DFT results

Compound, System, Functional, Remark, Result
ring-opening step cyclo[CCHCHCHCHCH]* → CHCHCHCHCHC* on N/Ti-terminated TiN(100), -, RPBE//rev-vdW-DF2, not checked against measurements, reaction energy (each species adsorbed separately) 2.55 eV
bond scission of adsorbed Mo(CO)6 that gives Mo(CO)5* and CO* on Si-terminated MoSi2(112) with the tetragonal crystal structure, -, rev-vdW-DF2, this method puts whole depositions too far uphill, reaction energy (each species adsorbed separately) -0.49 eV
reaction Co(tmeda)* → Co(CH3N(CH3)CH2CHN(CH3)CH3)* + H* on Si-terminated CoSi2(111), tmeda: tetramethylethylenediamine, rev-vdW-DF2, this method puts whole depositions too far uphill, reaction energy (each species adsorbed separately) -0.10 eV
"NH2/NH-terminated β-Si3N4(0001) (6.0 and 6.0 nm⁻², respectively)", "reaction N-SiH2(NEt2)* + H → N-SiH(NEt2)* + H2 (hydrogen abstraction by a radical; following N-H* + SiH2(NEt2)2 → N-SiH2(NEt2)* + HNEt2; the grafted Si is bonded to one NH of the surface), slab area 1.50 nm² per cell", rev-vdW-DF2//r2SCAN+rVV10, not checked against measurements, "reaction energy (from the separated reactants to the separated products) -0.83 eV; reaction energy (from the separated reactants to the adsorbed products, before desorption) -0.91 eV; desorption energy of the gaseous product 0.07 eV"